Crystal & Case & Functional & Remark & Result \\
\hline
amorphous indium gallium zinc oxide with an atomic ratio of In:Ga:Zn = 3:1:1 & O atom (bonded to 3 In at 2.06 to 2.18 Å), defect-free quenched configuration #5 & LAK on r2SCAN geometries & such values missed their lab check; a learned potential made the glass & ¹⁷O quadrupolar coupling constant C_Q 2.90 MHz \\
amorphous In-Zn oxide (In:Zn = 1:3) & O atom (bonded to 1 In and 3 Zn; 3.54 Å from the defect) at interstitial H (charge +1; as a hydroxyl; nearest metals Zn at 2.4 Å, Zn at 2.5 Å, In at 2.6 Å, In at 2.7 Å and In at 2.7 Å) & HSE06 on r2SCAN geometries & such values missed their lab check; a learned potential made the glass & ¹⁷O quadrupolar coupling constant C_Q -1.21 MHz \\
amorphous Ga2O3 & O atom (bonded to 3 Ga; 3.41 Å from the defect) at an O vacancy (charge +2; the missing O was bonded to 4 Ga; nearest metals Ga at 2.1 Å, Ga at 2.1 Å, Ga at 2.3 Å, Ga at 2.4 Å and Ga at 3.1 Å) & r2SCAN & such values missed their lab check; a learned potential made the glass & ¹⁷O quadrupolar coupling constant C_Q 5.70 MHz; η (EFG) 0.59 \\
amorphous gallium-zinc oxide (1:2 Ga:Zn) & O atom (bonded to 1 Ga and 2 Zn; 2.88 Å from the defect) at an O vacancy (charge 0; the missing O was bonded to 1 Ga and 3 Zn; nearest metals Zn at 1.4 Å, Ga at 1.7 Å, Zn at 2.5 Å, Zn at 2.7 Å and Zn at 2.8 Å) & LAK on r2SCAN geometries & such values missed their lab check; a learned potential made the glass & ¹⁷O quadrupolar coupling constant C_Q 5.08 MHz \\
amorphous In-Ga oxide (In:Ga = 2:1) & O atom (bonded to 2 In and 1 Ga; 3.81 Å from the defect) at interstitial H (charge -1; as a hydroxyl; nearest metals In at 2.5 Å, Ga at 2.7 Å, In at 2.8 Å, In at 2.8 Å and Ga at 2.9 Å) & LAK on r2SCAN geometries & such values missed their lab check; a learned potential made the glass; it may ionize in a larger cell; metals trap two of the electrons, and in HSE06 such forms are almost never as stable as charge +1; includes a lasting rearrangement of the glass & ¹⁷O quadrupolar coupling constant C_Q 5.02 MHz \\
amorphous In-Ga-Zn oxide (In:Ga:Zn = 2:1:3) & O atom (bonded to 3 In at 2.03 to 2.08 Å), defect-free, quenched sample 4 & r2SCAN with semicore states & such values missed their lab check; a learned potential made the glass & ¹⁷O quadrupolar coupling constant C_Q 4.63 MHz \\
amorphous In-Zn oxide (In:Zn = 2:1) & O atom (bonded to 4 Zn; 3.02 Å from the defect) at interstitial H (charge -1; as a hydroxyl; nearest metals Zn at 2.3 Å, Zn at 2.4 Å, Zn at 2.7 Å, In at 2.7 Å and In at 3.0 Å) & r2SCAN & such values missed their lab check; a learned potential made the glass; it may ionize in a larger cell; metals trap two of the electrons, and in HSE06 such forms are almost never as stable as charge +1 & ¹⁷O quadrupolar coupling constant C_Q 2.17 MHz; η (EFG) 0.84 \\
amorphous indium gallium zinc oxide with an atomic ratio of In:Ga:Zn = 2:3:1 & O atom (bonded to 2 In, 1 Ga and 1 Zn; 3.91 Å from the defect) at an O vacancy (charge +2; the missing O was bonded to 1 In and 2 Ga; nearest metals Ga at 1.9 Å, In at 2.0 Å, Ga at 2.2 Å, In at 2.9 Å and Ga at 3.6 Å) & HSE06 on r2SCAN geometries & such values missed their lab check; a learned potential made the glass; includes a lasting rearrangement of the glass & ¹⁷O quadrupolar coupling constant C_Q 3.22 MHz \\
amorphous indium gallium zinc oxide with an atomic ratio of In:Ga:Zn = 5:1:3 & O atom (bonded to 2 In and 2 Zn at 1.93 to 2.15 Å), defect-free quenched configuration #5 & LAK on r2SCAN geometries & such values missed their lab check; a learned potential made the glass & ¹⁷O quadrupolar coupling constant C_Q 2.74 MHz \\
amorphous indium gallium zinc oxide with an atomic ratio of In:Ga:Zn = 3:2:1 & O atom (bonded to 3 Ga at 1.87 to 1.93 Å), defect-free quenched configuration #6 & r2SCAN with semicore states & such values missed their lab check; a learned potential made the glass & ¹⁷O quadrupolar coupling constant C_Q 5.62 MHz \\
amorphous In-Ga-Zn oxide (In:Ga:Zn = 10:1:1) & O atom (bonded to 3 In and 1 Ga; 3.59 Å from the defect) at interstitial H (charge -1; as H on metal; nearest metals In at 1.8 Å, Zn at 2.7 Å, In at 2.9 Å, In at 3.3 Å and Ga at 3.3 Å) & r2SCAN & such values missed their lab check; a learned potential made the glass; the structure isn't a minimum in HSE06; usually not the lowest form at this charge & ¹⁷O quadrupolar coupling constant C_Q -2.31 MHz; η (EFG) 0.33 \\
amorphous gallium-zinc oxide (1:5 Ga:Zn) & O atom (bonded to 4 Zn; 3.87 Å from the defect) at interstitial H (charge -1; as a hydroxyl; nearest metals Zn at 2.4 Å, Zn at 2.5 Å, Zn at 2.5 Å, Zn at 2.8 Å and Zn at 3.1 Å) & r2SCAN & such values missed their lab check; a learned potential made the glass; it may ionize in a larger cell; metals trap two of the electrons, and in HSE06 such forms are almost never as stable as charge +1 & ¹⁷O quadrupolar coupling constant C_Q -1.69 MHz; η (EFG) 0.51 \\
amorphous In-Zn oxide (In:Zn = 1:1) & O atom (bonded to 2 In and 2 Zn; 3.05 Å from the defect) at an O vacancy holding one H (charge +1; as H on metal; the missing O was bonded to 1 In and 2 Zn; nearest metals Zn at 1.8 Å, In at 2.1 Å, Zn at 2.4 Å, Zn at 3.4 Å and Zn at 3.5 Å) & HSE06 on r2SCAN geometries & such values missed their lab check; a learned potential made the glass; the structure isn't a minimum in HSE06 & ¹⁷O quadrupolar coupling constant C_Q 1.67 MHz \\
low-density non-crystalline InGaZnO₄ (mass density 5.53 g/cm³) & O atom (bonded to 1 In and 2 Ga; 3.71 Å from the defect) at interstitial H (charge +1; as a hydroxyl; nearest metals In at 2.5 Å, In at 2.6 Å, Ga at 2.9 Å, In at 3.2 Å and In at 3.5 Å) & HSE06 on r2SCAN geometries & such values missed their lab check; a learned potential made the glass; the sign means little, as η is near 1 & ¹⁷O quadrupolar coupling constant C_Q 5.27 MHz \\
amorphous indium-gallium oxide (1:5 In:Ga) & O atom (bonded to 3 Ga; 2.57 Å from the defect) at an O vacancy holding one H (charge -1; as H on metal; the missing O was bonded to 3 Ga; nearest metals Ga at 1.7 Å, Ga at 1.8 Å, Ga at 2.2 Å, In at 3.2 Å and Ga at 3.4 Å) & r2SCAN & such values missed their lab check; a learned potential made the glass; metals trap two of the electrons, and in HSE06 such forms are almost never as stable as charge +1 & ¹⁷O quadrupolar coupling constant C_Q 6.54 MHz; η (EFG) 0.12 \\
amorphous gallium-zinc oxide (2:1 Ga:Zn) & O atom (bonded to 3 Ga; 3.23 Å from the defect) at an O vacancy (charge +2; the missing O was bonded to 3 Ga; nearest metals Ga at 1.7 Å, Ga at 1.9 Å, Ga at 2.5 Å, Ga at 3.3 Å and Zn at 3.3 Å) & r2SCAN & such values missed their lab check; a learned potential made the glass; includes a lasting rearrangement of the glass & ¹⁷O quadrupolar coupling constant C_Q 5.10 MHz; η (EFG) 0.67 \\
amorphous In-Ga oxide (In:Ga = 1:1) & O atom (bonded to 3 Ga; 3.45 Å from the defect) at an O vacancy (charge +2; the missing O was bonded to 1 In and 2 Ga; nearest metals In at 2.2 Å, Ga at 2.4 Å, Ga at 2.8 Å, In at 2.9 Å and In at 3.4 Å) & LAK on r2SCAN geometries & such values missed their lab check; a learned potential made the glass; includes a lasting rearrangement of the glass & ¹⁷O quadrupolar coupling constant C_Q 4.29 MHz \\
amorphous gallium-zinc oxide (5:1 Ga:Zn) & O atom (bonded to 3 Ga; to 4 Ga without the defect; 3.62 Å from the defect) at interstitial H (charge +1; as a hydroxyl; nearest metals Ga at 2.5 Å, Ga at 2.6 Å, Ga at 2.6 Å, Ga at 2.7 Å and Ga at 3.3 Å) & HSE06 on r2SCAN geometries & such values missed their lab check; a learned potential made the glass; includes a lasting rearrangement of the glass & ¹⁷O quadrupolar coupling constant C_Q 4.25 MHz \\
amorphous indium gallium zinc oxide with an atomic ratio of In:Ga:Zn = 1:2:1 & O atom (bonded to 2 Ga and 1 Zn; 3.09 Å from the defect) at interstitial H (charge -1; as a hydroxyl; nearest metals Ga at 2.5 Å, Ga at 2.5 Å, Ga at 2.8 Å, In at 2.8 Å and In at 3.0 Å) & LAK on r2SCAN geometries & such values missed their lab check; a learned potential made the glass; it may ionize in a larger cell; metals trap two of the electrons, and in HSE06 such forms are almost never as stable as charge +1; includes a lasting rearrangement of the glass; the sign means little, as η is near 1 & ¹⁷O quadrupolar coupling constant C_Q -4.28 MHz \\
amorphous indium-zinc oxide (5:1 In:Zn) & O atom (bonded to 2 In and 1 Zn; 2.72 Å from the defect) at interstitial H (charge -1; as a hydroxyl; nearest metals Zn at 2.5 Å, In at 2.6 Å, In at 2.9 Å, In at 2.9 Å and In at 3.0 Å) & LAK on r2SCAN geometries & such values missed their lab check; a learned potential made the glass; it may ionize in a larger cell; metals trap two of the electrons, and in HSE06 such forms are almost never as stable as charge +1 & ¹⁷O quadrupolar coupling constant C_Q 3.86 MHz \\
amorphous indium gallium zinc oxide with an atomic ratio of In:Ga:Zn = 1:1:2 & O atom (bonded to 1 Ga and 3 Zn; 3.55 Å from the defect) at two interstitial H from a split H2 (charge 0; as one H on metal and a hydroxyl; the metals nearest to either H are Zn at 1.6 Å, Zn at 2.5 Å, In at 2.6 Å, In at 2.6 Å and In at 2.8 Å) & HSE06 on r2SCAN geometries & such values missed their lab check; a learned potential made the glass; the sign means little, as η is near 1 & ¹⁷O quadrupolar coupling constant C_Q 1.13 MHz \\
amorphous indium-zinc oxide (1:2 In:Zn) & O atom (bonded to 2 In and 2 Zn; 2.52 Å from the defect) at an O vacancy holding one H (charge +1; as H on metal; the missing O was bonded to 1 In and 3 Zn; nearest metals Zn at 1.9 Å, Zn at 2.0 Å, In at 2.3 Å, Zn at 2.6 Å and Zn at 3.4 Å) & LAK on r2SCAN geometries & such values missed their lab check; a learned potential made the glass & ¹⁷O quadrupolar coupling constant C_Q 1.95 MHz \\
amorphous indium gallium zinc oxide with an atomic ratio of In:Ga:Zn = 1:4:1 & O atom (bonded to 2 In and 1 Ga; 3.60 Å from the defect) at interstitial H (charge -1; as a hydroxyl; nearest metals In at 2.4 Å, Ga at 2.5 Å, Ga at 2.7 Å, In at 2.8 Å and In at 2.8 Å) & r2SCAN & such values missed their lab check; a learned potential made the glass; metals trap two of the electrons, and in HSE06 such forms are almost never as stable as charge +1; includes a lasting rearrangement of the glass & ¹⁷O quadrupolar coupling constant C_Q 6.82 MHz; η (EFG) 0.28 \\
amorphous indium-gallium oxide (1:2 In:Ga) & O atom (bonded to 1 In and 2 Ga; 2.04 Å from the defect) at interstitial H (charge +1; as a hydroxyl; nearest metals Ga at 2.4 Å, In at 2.6 Å, In at 2.7 Å, In at 3.0 Å and Ga at 3.1 Å) & HSE06 on r2SCAN geometries & such values missed their lab check; a learned potential made the glass & ¹⁷O quadrupolar coupling constant C_Q 4.83 MHz \\
amorphous gallium-zinc oxide (1:1 Ga:Zn) & O atom (bonded to 1 Ga and 2 Zn at 1.79 to 1.92 Å), defect-free quenched configuration #6 & LAK on r2SCAN geometries & such values missed their lab check; a learned potential made the glass & ¹⁷O quadrupolar coupling constant C_Q 4.90 MHz \\
amorphous indium gallium zinc oxide with an atomic ratio of In:Ga:Zn = 1:3:6 & O atom (bonded to 1 In, 1 Ga and 2 Zn; 2.89 Å from the defect) at interstitial H (charge -1; as a hydroxyl; nearest metals Zn at 2.6 Å, Zn at 2.6 Å, Zn at 2.6 Å, Ga at 2.6 Å and Zn at 2.8 Å) & LAK on r2SCAN geometries & such values missed their lab check; a learned potential made the glass; it may ionize in a larger cell; metals trap two of the electrons, and in HSE06 such forms are almost never as stable as charge +1; includes a lasting rearrangement of the glass & ¹⁷O quadrupolar coupling constant C_Q 2.13 MHz \\
amorphous indium-gallium oxide (3:1 In:Ga) & O atom (bonded to 2 In and 2 Ga; 3.30 Å from the defect) at interstitial H (charge +1; as a hydroxyl; nearest metals Ga at 2.5 Å, In at 2.6 Å, In at 2.9 Å, In at 3.0 Å and In at 3.1 Å) & r2SCAN & such values missed their lab check; a learned potential made the glass & ¹⁷O quadrupolar coupling constant C_Q -3.65 MHz; η (EFG) 0.49 \\
amorphous indium gallium zinc oxide with an atomic ratio of In:Ga:Zn = 5:1:6 & O atom (bonded to 1 In, 1 Ga and 1 Zn; 3.88 Å from the defect) at an O vacancy holding one H (charge +1; as H on metal; the missing O was bonded to 2 In and 2 Zn; nearest metals Zn at 1.7 Å, In at 2.0 Å, In at 2.6 Å, Zn at 2.8 Å and Zn at 3.0 Å) & HSE06 on r2SCAN geometries & such values missed their lab check; a learned potential made the glass & ¹⁷O quadrupolar coupling constant C_Q 5.24 MHz \\
amorphous indium-zinc oxide (1:5 In:Zn) & O atom (bonded to 2 In and 2 Zn; 3.69 Å from the defect) at an O vacancy (charge 0; the missing O was bonded to 4 Zn; nearest metals Zn at 1.7 Å, Zn at 1.7 Å, Zn at 1.8 Å, Zn at 2.4 Å and Zn at 3.2 Å) & HSE06 on r2SCAN geometries & such values missed their lab check; a learned potential made the glass & ¹⁷O quadrupolar coupling constant C_Q 2.84 MHz \\
amorphous indium gallium zinc oxide with an atomic ratio of In:Ga:Zn = 1:3:2 & O atom (bonded to 1 In, 1 Ga and 1 Zn; 2.91 Å from the defect) at an O vacancy with one H 3.6 Å away (charge -1; as H on metal; the missing O was bonded to 1 Ga and 3 Zn; the metals nearest to the vacant site are Zn at 1.2 Å, Ga at 1.6 Å, Zn at 2.4 Å, Ga at 3.0 Å and Ga at 3.5 Å) & LAK on r2SCAN geometries & such values missed their lab check; a learned potential made the glass; metals trap two of the electrons, and in HSE06 such forms are almost never as stable as charge +1 & ¹⁷O quadrupolar coupling constant C_Q 6.01 MHz \\
amorphous indium gallium zinc oxide with an atomic ratio of In:Ga:Zn = 1:1:4 & O atom (bonded to 2 In and 2 Zn; 3.23 Å from the defect) at an O vacancy (charge 0; the missing O was bonded to 2 In and 2 Zn; nearest metals In at 1.5 Å, Zn at 1.8 Å, Zn at 2.2 Å, Ga at 3.0 Å and In at 3.1 Å) & HSE06 on r2SCAN geometries & such values missed their lab check; a learned potential made the glass & ¹⁷O quadrupolar coupling constant C_Q -2.20 MHz \\
amorphous indium gallium zinc oxide with an atomic ratio of In:Ga:Zn = 4:1:1 & O atom (bonded to 3 In and 1 Zn; 3.96 Å from the defect) at interstitial H (charge +1; as a hydroxyl; nearest metals Ga at 2.7 Å, In at 2.7 Å, In at 2.8 Å, In at 2.9 Å and In at 3.0 Å) & LAK on r2SCAN geometries & such values missed their lab check; a learned potential made the glass; includes a lasting rearrangement of the glass & ¹⁷O quadrupolar coupling constant C_Q -3.73 MHz \\